Calculated properties

Compound & Case & Method & Remark & Result \\
\hline
the reaction Rh(MeCp)(chd)* → Rh(chd)* + (MeCp)* on Rh(111) precovered with 10.2 H per nm² & 1.57 nm² cell, chd: 1,3-cyclohexadiene & harmonic transition-state theory on rev-vdW-DF2 & this method missed its lab check on clean surfaces' barriers; the path may rise further; only an estimate, as no saddle converged; may be too fast, as any rise to the separated fragments isn't counted & log₁₀ of the forward rate constant k_f (s⁻¹) at 200 °C 6.6; log₁₀ of the forward rate constant k_f (s⁻¹) at 300 °C 7.4; log₁₀ of the forward rate constant k_f (s⁻¹) at 400 °C 8.1 \\
reaction Mo(Cp)* + H* → Mo* + CpH* on Mo(110) & - & harmonic transition-state theory on r²SCAN+rVV10//rev-vdW-DF2 & the same calculation in rev-vdW-DF2 missed its lab check on barriers; an adsorbate's ring lies on the surface, and has nearly left its metal; the saddle is only one stage's, and another may be higher; the barrier may be far too high, as the path may not begin at the reactant's lowest pose; DFT didn't follow the whole path & common logarithm of the rate constant of the forward reaction in s⁻¹ per site, at 200 °C and unit coverages 1.5; common logarithm of the rate constant of the forward reaction in s⁻¹ per site, at 300 °C and unit coverages 3.4; common logarithm of the rate constant of the forward reaction in s⁻¹ per site, at 400 °C and unit coverages 4.8 \\